| Crystal | Space group | Case | Theory | Result |
|---|---|---|---|---|
| NbVAu8Ag2 | P4/mmm | - | r2SCAN meta-GGA | density of states N(E) averaged over approximately EF ± 0.4 eV 0.493 states/eV per atom |
| Ba3As2S8 | P-3m1 | -1.5% isotropic strain within the (0001) plane | DD-r²SCANH | computed direct band gap 2.610 eV; median photon energy hν for optical transitions 7.747 eV |